Crystal  Symmetry  Functional  Result
C24H20Cl2CuN4O4  P-1  r²SCAN+rVV10  net magnetic moment μ 0.0 μ_B/atom
CrVO3  #1  r²SCAN+U  μ_0M 0.23 T
La3Ni2Ga  P21/c  r2SCAN meta-GGA  number of 4s electrons per gallium atom in filled states 1.2; occupied Ga 4s band centre relative to E_F -6.35 eV; number of 4p electrons per gallium atom in filled states 2.3; occupied Ga 4p band centre relative to E_F -1.72 eV
YZnSi  #109  r2SCAN meta-GGA  imaginary dielectric function ε_2 (interband only) at 3 eV 12; imaginary dielectric function ε_2 (interband only) at 5 eV 11
CrMnP2  #31  r2SCAN meta-GGA  slope of ln(magnetic moment) vs. ln(volume) 1.34; bulk modulus under hydrostatic loading 70.5 GPa
Zr6IrSn  #200  r2SCAN meta-GGA  electric field gradient V_zz at Zr 12.1 ×10²¹ V/m²; η_Q(Zr) 0.82; Zr NQCC (absolute value) 51.3 MHz; highest zero-field quadrupole resonance frequency of the Zr nuclei 14.0 MHz; electric field gradient V_zz at Ir 0.00 ×10²¹ V/m²; electric field gradient V_zz at Sn 0.00 ×10²¹ V/m²
C8H8FNO2  #14  r²SCAN+rVV10  mean Bader atomic volume of carbon 9.6 Å³; mean Bader atomic volume of hydrogen 4.9 Å³; mean Bader atomic volume of oxygen 17.0 Å³; mean Bader atomic volume of nitrogen 12.7 Å³; mean Bader atomic volume of fluorine 15.4 Å³
K4HoAc3S8  R-3m  r²SCAN+rVV10  electron DOS effective mass 0.60 m_e; conduction band effective density of states N_c at 300 K 1.2e+19 cm⁻³; energy separation between the two lowest conduction bands 0.15 eV; hole eff. mass 1.8 m_e; hole DOS mass m_dh 2.9 m_e; valence-band effective DOS at 300 K 1.3e+20 cm⁻³